Simulation summary

scalar-relativistic PBE0 run on an isolated pair of neutral Rb and Ba atoms, lowest electronic state found, head-on collision, by centre-of-mass energy (remark: not checked against measurements) finished: minimum interatomic separation R_min in a collision at 1000 eV = 0.701 Å, minimum interatomic separation R_min in a collision at 3000 eV = 0.4946 Å
scalar-relativistic LDA run on Mn–Nb pair (neutral atoms, isolated), lowest electronic state found, head-on collision, by centre-of-mass energy (remark: not checked against measurements) finished: minimum interatomic separation R_min in a collision at 1000 eV = 0.588 Å, minimum interatomic separation R_min in a collision at 3000 eV = 0.4083 Å
scalar-relativistic LDA run on Xe–Hf pair (neutral atoms, isolated), lowest electronic state found, head-on collision, by centre-of-mass energy (remark: not checked against measurements) finished: minimum interatomic separation R_min in a collision at 300 eV = 1.002 Å, minimum interatomic separation R_min in a collision at 1000 eV = 0.745 Å, minimum interatomic separation R_min in a collision at 3000 eV = 0.550 Å
scalar-relativistic PBE0 run on B–In pair (neutral atoms, isolated), lowest electronic state found, head-on collision, by centre-of-mass energy (remark: not checked against measurements) finished: minimum interatomic separation R_min in a collision at 1 eV = 1.669 Å, minimum interatomic separation R_min in a collision at 3 eV = 1.559 Å, minimum interatomic separation R_min in a collision at 10 eV = 1.348 Å, minimum interatomic separation R_min in a collision at 30 eV = 1.094 Å, minimum interatomic separation R_min in a collision at 100 eV = 0.820 Å, minimum interatomic separation R_min in a collision at 300 eV = 0.608 Å
scalar-relativistic LDA run on Xe–Cs pair (neutral atoms, isolated), lowest electronic state found, head-on collision, by centre-of-mass energy (remark: not checked against measurements) finished: minimum interatomic separation R_min in a collision at 1000 eV = 0.753 Å, minimum interatomic separation R_min in a collision at 3000 eV = 0.539 Å
scalar-relativistic MP2 run on Na–Y pair (neutral atoms, isolated), lowest electronic state found, head-on collision, by centre-of-mass energy (remark: not checked against measurements) finished: minimum interatomic separation R_min in a collision at 1000 eV = 0.4808 Å, minimum interatomic separation R_min in a collision at 3000 eV = 0.3134 Å
scalar-relativistic r2SCAN run on Na–Cl pair (neutral atoms, isolated), lowest electronic state found, head-on collision, by centre-of-mass energy (remark: not checked against measurements) finished: minimum interatomic separation R_min in a collision at 1 eV = 1.647 Å, minimum interatomic separation R_min in a collision at 3 eV = 1.570 Å, minimum interatomic separation R_min in a collision at 10 eV = 1.395 Å, minimum interatomic separation R_min in a collision at 30 eV = 1.121 Å, minimum interatomic separation R_min in a collision at 100 eV = 0.811 Å, minimum interatomic separation R_min in a collision at 300 eV = 0.595 Å
scalar-relativistic MP2 run on F–Rb pair (neutral atoms, isolated), lowest electronic state found, head-on collision, by centre-of-mass energy (remark: not checked against measurements) finished: minimum interatomic separation R_min in a collision at 1000 eV = 0.4397 Å, minimum interatomic separation R_min in a collision at 3000 eV = 0.287 Å
scalar-relativistic Hartree-Fock run on P–Sb pair (neutral atoms, isolated), lowest electronic state found, head-on collision, by centre-of-mass energy (remark: not checked against measurements; the basis may hold a barely bound electron too tightly) finished: minimum interatomic separation R_min in a collision at 3000 eV = 0.3817 Å
scalar-relativistic r2SCAN run on Br–I pair (neutral atoms, isolated), lowest electronic state found, head-on collision, by centre-of-mass energy (remark: not checked against measurements) finished: minimum interatomic separation R_min in a collision at 1000 eV = 0.685 Å, minimum interatomic separation R_min in a collision at 3000 eV = 0.4806 Å
scalar-relativistic r2SCAN run on Sc–Tc pair (neutral atoms, isolated), lowest electronic state found, head-on collision, by centre-of-mass energy (remark: not checked against measurements) finished: minimum interatomic separation R_min in a collision at 300 eV = 0.800 Å, minimum interatomic separation R_min in a collision at 1000 eV = 0.578 Å, minimum interatomic separation R_min in a collision at 3000 eV = 0.3973 Å
scalar-relativistic MP2 run on S–Co pair (neutral atoms, isolated), lowest electronic state found, head-on collision, by centre-of-mass energy (remark: not checked against measurements; less sure, as one determinant describes the pair poorly) finished: minimum interatomic separation R_min in a collision at 3000 eV = 0.3152 Å
scalar-relativistic MP2 run on Ar–Fe pair (neutral atoms, isolated), lowest electronic state found, head-on collision, by centre-of-mass energy (remark: not checked against measurements; less sure, as one determinant describes the pair poorly) finished: minimum interatomic separation R_min in a collision at 1 eV = 2.271 Å, minimum interatomic separation R_min in a collision at 10 eV = 1.466 Å
scalar-relativistic PBE0 run on Sb–Cs pair (neutral atoms, isolated), lowest electronic state found, head-on collision, by centre-of-mass energy (remark: not checked against measurements) finished: minimum interatomic separation R_min in a collision at 1000 eV = 0.747 Å, minimum interatomic separation R_min in a collision at 3000 eV = 0.536 Å
scalar-relativistic MP2 run on Be–Co pair (neutral atoms, isolated), lowest electronic state found, head-on collision, by centre-of-mass energy (remark: not checked against measurements; far from CCSD(T), as second order isn't enough) finished: minimum interatomic separation R_min in a collision at 10 eV = 1.069 Å
scalar-relativistic CCSD(T) run on Ag–Sn pair (neutral atoms, isolated), lowest electronic state found, head-on collision, by centre-of-mass energy (remark: not checked against measurements) finished: minimum interatomic separation R_min in a collision at 1 eV = 2.030 Å, minimum interatomic separation R_min in a collision at 3 eV = 1.918 Å, minimum interatomic separation R_min in a collision at 10 eV = 1.722 Å, minimum interatomic separation R_min in a collision at 30 eV = 1.495 Å, minimum interatomic separation R_min in a collision at 100 eV = 1.229 Å, minimum interatomic separation R_min in a collision at 300 eV = 0.974 Å
scalar-relativistic MP2 run on Na–Re pair (neutral atoms, isolated), lowest electronic state found, head-on collision, by centre-of-mass energy (remark: not checked against measurements) finished: minimum interatomic separation R_min in a collision at 300 eV = 0.744 Å, minimum interatomic separation R_min in a collision at 1000 eV = 0.529 Å, minimum interatomic separation R_min in a collision at 3000 eV = 0.3639 Å
scalar-relativistic LDA run on an isolated pair of neutral H and Ta atoms, lowest electronic state found, head-on collision, by centre-of-mass energy (remark: not checked against measurements; lacks spin-orbit coupling, which matters here) finished: minimum interatomic separation R_min in a collision at 1 eV = 1.192 Å, minimum interatomic separation R_min in a collision at 3 eV = 1.115 Å, minimum interatomic separation R_min in a collision at 10 eV = 0.956 Å, minimum interatomic separation R_min in a collision at 30 eV = 0.759 Å, minimum interatomic separation R_min in a collision at 100 eV = 0.541 Å
scalar-relativistic r2SCAN run on Sc–Y pair (neutral atoms, isolated), lowest electronic state found, head-on collision, by centre-of-mass energy (remark: not checked against measurements) finished: minimum interatomic separation R_min in a collision at 1 eV = 1.951 Å, minimum interatomic separation R_min in a collision at 3 eV = 1.818 Å, minimum interatomic separation R_min in a collision at 10 eV = 1.593 Å, minimum interatomic separation R_min in a collision at 30 eV = 1.346 Å, minimum interatomic separation R_min in a collision at 100 eV = 1.060 Å, minimum interatomic separation R_min in a collision at 300 eV = 0.813 Å
scalar-relativistic Hartree-Fock run on Al–Br pair (neutral atoms, isolated), lowest electronic state found, head-on collision, by centre-of-mass energy (remark: not checked against measurements) finished: minimum interatomic separation R_min in a collision at 1 eV = 1.726 Å, minimum interatomic separation R_min in a collision at 3 eV = 1.653 Å, minimum interatomic separation R_min in a collision at 10 eV = 1.493 Å, minimum interatomic separation R_min in a collision at 30 eV = 1.269 Å, minimum interatomic separation R_min in a collision at 100 eV = 0.961 Å, minimum interatomic separation R_min in a collision at 300 eV = 0.711 Å
scalar-relativistic r2SCAN run on an isolated pair of neutral C and Ga atoms, lowest electronic state found, head-on collision, by centre-of-mass energy (remark: not checked against measurements) finished: minimum interatomic separation R_min in a collision at 1 eV = 1.427 Å, minimum interatomic separation R_min in a collision at 3 eV = 1.349 Å, minimum interatomic separation R_min in a collision at 10 eV = 1.194 Å, minimum interatomic separation R_min in a collision at 30 eV = 0.990 Å, minimum interatomic separation R_min in a collision at 100 eV = 0.738 Å, minimum interatomic separation R_min in a collision at 300 eV = 0.540 Å
scalar-relativistic ωB97M-V run on Ge–Rh pair (neutral atoms, isolated), lowest electronic state found, head-on collision, by centre-of-mass energy (remark: not checked against measurements) finished: minimum interatomic separation R_min in a collision at 1000 eV = 0.623 Å, minimum interatomic separation R_min in a collision at 3000 eV = 0.4513 Å
scalar-relativistic r2SCAN run on Sc–Cr pair (neutral atoms, isolated), lowest electronic state found, head-on collision, by centre-of-mass energy (remark: not checked against measurements) finished: minimum interatomic separation R_min in a collision at 1000 eV = 0.4943 Å, minimum interatomic separation R_min in a collision at 3000 eV = 0.3309 Å
scalar-relativistic CCSD(T) run on Y–W pair (neutral atoms, isolated), lowest electronic state found, head-on collision, by centre-of-mass energy (remark: not checked against measurements) finished: minimum interatomic separation R_min in a collision at 300 eV = 0.939 Å, minimum interatomic separation R_min in a collision at 1000 eV = 0.699 Å